Simulation summary

Calculations on a Sb atom (in C4H12N2Sb; bonded to 2 N, and to N of the surface) of the adsorbed product of the step N-H* + Sb(NMe2)3 → N-Sb(NMe2)2* + HNMe2 on β-Si3N4(0001) surface with 6.0 NH2 and 6.0 NH groups per nm² (θ = 0.67 nm⁻²) with r²SCAN+rVV10 (remark: the product may have lower forms) yield a shortest Sb–N bond of 2.03 Å, a max. Sb-N bond distance of 2.06 Å, an interatomic distance of the Sb-N bond (adsorbate to substrate) of 2.02 Å and a z coordinate relative to the highest non-hydrogen atom of the slab without adsorbate of 1.8 Å.